At the HSE06 hybrid DFT level, YRh2NiB (space group P4/mmm) (+1% uniaxial strain along [100]) shows a density of states within about 0.2 eV of the Fermi level of 0.051 states/eV per atom, an energy relative to the unstrained cell of 1.180 meV/atom and a uniaxial stress, positive in tension of 2.772 GPa.

At the WC level, AgCu (space group Pm-3m) (on the lattice of PdCu) shows a density of states within about 0.2 eV of the Fermi level of 0.262 states/eV per atom and a mean Fermi velocity of 13.36 10⁵ m/s.

At the GGA-PBEsol level, tetragonal Hg3N4W (space group I-42m, No. 121) shows a density of states within about 0.2 eV of the Fermi level of 0.152 states/eV per atom.

At the r2SCAN meta-GGA level, tetragonal In2Sr3Zn (space group P4/mmm, No. 123) shows a density of states within about 0.2 eV of the Fermi level of 0.589 states/eV per atom, a Drude plasma energy (mean over directions) of 5.015 eV, a Drude plasma energy (in the basal plane) of 5.048 eV, a Drude plasma energy (along c) of 4.948 eV, a resistivity times mean free path, ρλ (mean over directions) of 14.46 10⁻¹⁶ Ω m² and a resistivity times mean free path, ρλ (in the basal plane) of 15.11 10⁻¹⁶ Ω m².

According to r2SCAN+rVV10, NiCu3 (space group Pm-3m) has a density of states within about 0.2 eV of the Fermi level of 0.533 states/eV per atom and a mean Fermi velocity of 4.829 10⁵ m/s.

According to vdW-DF3-opt1, Nb3W2V (space group P4/mmm) has a density of states within about 0.2 eV of the Fermi level of 1.024 states/eV per atom.

At the vdW-DF-cx level, trigonal AlN3PSb3 (space group P3m1, No. 156) (in the In3AlN3P lattice) shows a density of states within about 0.2 eV of the Fermi level of 0.346 states/eV per atom.

According to DFT-LDA, cubic Mo2NbTi (space group F-43m, No. 216) (in the NbWMo2 lattice) has a density of states within about 0.2 eV of the Fermi level of 1.021 states/eV per atom and a mean Fermi velocity of 5.446 10⁵ m/s.

At the DFT-LDA level, trigonal MgSi2SrZn2 (space group P-3m1, No. 164) shows a density of states within about 0.2 eV of the Fermi level of 0.222 states/eV per atom.

At the GGA-PBEsol level, YCo2P2 (space group I4/mmm) shows a density of states within about 0.2 eV of the Fermi level of 0.478 states/eV per atom, a spin polarisation near the Fermi level of 0.27 %, a shear modulus (Hill average) of 112.6 GPa, a Young's modulus (Hill average) of 275.4 GPa, an elastic constant C11 of 319.8 GPa and an elastic constant C12 of 76.81 GPa.

At the GGA-PBEsol level, orthorhombic CuLaSr (space group Cmcm, No. 63) shows a density of states within about 0.2 eV of the Fermi level of 1.202 states/eV per atom, a shear modulus (Hill average) of 10.44 GPa, a Young's modulus (Hill average) of 27.10 GPa, a Poisson's ratio (Hill average) of 0.298, a longitudinal speed of sound in a polycrystal of 2.724 km/s and a transverse speed of sound in a polycrystal of 1.460 km/s.

According to BLYP, tetragonal Co2RhTi3 (space group P4/mmm, No. 123) has a density of states within about 0.2 eV of the Fermi level of 1.214 states/eV per atom, a spin polarisation near the Fermi level of 1.34 % and a largest spin moment on one atom of 0.544 μB.

According to DFT-LDA, trigonal Ge2SSe2Te (space group P3m1, No. 156) (in the Pt2SSe2Te lattice) (remark: doubtful: it relaxed to a cell whose proportions differ from the given one's by over 8%) has a density of states within about 0.2 eV of the Fermi level of 0.498 states/eV per atom.

At the GGA-PBEsol level, cubic Ti2WZn (space group Fm-3m, No. 225) shows a density of states within about 0.2 eV of the Fermi level of 0.953 states/eV per atom, a mean Fermi velocity of 3.066 10⁵ m/s, a shear modulus (Hill average) of 52.37 GPa, a Young's modulus (Hill average) of 142.2 GPa, a Drude plasma energy (mean over directions) of 4.284 eV and a resistivity times mean free path, ρλ (mean over directions) of 8.539 10⁻¹⁶ Ω m².

According to HSE06 hybrid DFT, tetragonal Hf2RuV (space group P4/mmm, No. 123) (remark: not the ground state) has a density of states within about 0.2 eV of the Fermi level of 0.316 states/eV per atom, a spin polarisation near the Fermi level of -67.09 % and a largest spin moment on one atom of 2.401 μB.

At the r2SCAN-L level, Ag2CuSiTe4 (space group I-42m) (+3% uniaxial strain along [001]) shows a density of states within about 0.2 eV of the Fermi level of 0.485 states/eV per atom.